DFT results

potassium hexachloroniobate(IV) (space group P4/mnc, #128), iodine substitutional on chlorine (1-fold site), 1 in 24 by r2SCAN+SOC => density of states N(E) averaged over approximately EF ± 0.4 eV 0.781 states/eV per atom
iron gallium germanide (Fe₁₅GaGe₄) (space group P4/mmm, #123), silicon substitutional on germanium (site 2 of 2), 25% Si by r2SCAN+rVV10 => density of states N(E) averaged over approximately EF ± 0.4 eV 0.470 states/eV per atom, spin polarization around the Fermi energy -4.11 %, net spin magnetic moment per cell 38.09 Bohr magnetons, largest on-site spin moment 2.732 Bohr magnetons
Ag2In (space group P-6m2), Sn substituting for In (site 1 of 3), 1 in 16 by r2SCAN+SOC (remark: doubtful) => density of states N(E) averaged over approximately EF ± 0.4 eV 0.252 states/eV per atom
WCrFe (space group Imma) by DFT-HSE06 => density of states N(E) averaged over approximately EF ± 0.4 eV 0.652 states/eV per atom
palladium telluride (Pd₇Te) (space group Fm3̄m, #225) by rMS-RPBEl => density of states N(E) averaged over approximately EF ± 0.4 eV 1.215 states/eV per atom
Ba-Sr-Cu compound BaSr₃Cu₂ (space group C2/m, #12), zinc substitutional on copper (site 2 of 2), 1 in 12 by r2SCAN+D3(BJ) => density of states N(E) averaged over approximately EF ± 0.4 eV 0.878 states/eV per atom
beta-LaYbS₃, strontium substitutional on lanthanum, 1 in 6 by DFT-r2SCAN (remark: doubtful) => density of states N(E) averaged over approximately EF ± 0.4 eV 2.460 states/eV per atom
Hf-Ir-Rh-Sn compound HfIrRhSn (space group I4̄m2, #119), neutral vacant iridium site, 32-atom cell by HISS (remark: doubtful: the average over energy may be far from the value at the Fermi level itself, and can even change the other way) => density of states N(E) averaged over approximately EF ± 0.4 eV 0.172 states/eV per atom
La-Rh-Ga compound LaRh₃Ga₂ (space group P6/mmm, #191), neutral vacant lanthanum site, 36-atom cell by DFT-HSE06 => density of states N(E) averaged over approximately EF ± 0.4 eV 0.373 states/eV per atom
Cr3Si-type Ta₃Pt, copper substitutional on platinum, 1 in 8 by DFT-PBEsol => density of states N(E) averaged over approximately EF ± 0.4 eV 0.955 states/eV per atom
Ta-Rh-Ni compound TaRhNi₄ (space group F4̄3m, #216), neutral tantalum-on-nickel antisite, 24-atom cell by DFT (LDA) => density of states N(E) averaged over approximately EF ± 0.4 eV 0.947 states/eV per atom
calcium hafnium niobium nitride (Ca₄HfNb₃N₈) (space group R3̄m, #166), neutral interstitial hydrogen atom, 32-atom cell by DFT-HSE06 => density of states N(E) averaged over approximately EF ± 0.4 eV 0.208 states/eV per atom
Ta-Pt-Pd compound TaPt₂Pd (space group Pmmn, #59) by rev-vdW-DF2 => density of states N(E) averaged over approximately EF ± 0.4 eV 0.475 states/eV per atom
Pt-Zn compound PtZn₃ (space group Pm3̄m, #221), manganese substitutional on platinum, 1 in 8 by DFT-r2SCAN => density of states N(E) averaged over approximately EF ± 0.4 eV 0.273 states/eV per atom, spin polarization around the Fermi energy -1.51 %, net spin magnetic moment per cell 3.51 Bohr magnetons, largest on-site spin moment 3.755 Bohr magnetons
Sc₂In₄TeS₇ (space group Pm, #6) by r2SCAN+D3(BJ) => density of states N(E) averaged over approximately EF ± 0.4 eV 0.413 states/eV per atom, mixing energy relative to ScIn₂Te₄ and ScIn₂S₄ in the R3̄m structure 0.417 meV per atom
SnSi₅C₄Ge₂ (space group Pm, #6), neutral vacant silicon site (site 3 of 5), 24-atom cell by mBEEF => density of states N(E) averaged over approximately EF ± 0.4 eV 0.123 states/eV per atom